DFT results

Within vdW-DF3-opt1, MgHf2In3 (110) (P4/mmm) (slab thickness = 8.8 Å) (remark: doubtful: it includes the strain energy of another functional's geometry) is found to have a surface formation energy of 1.2 J/m2.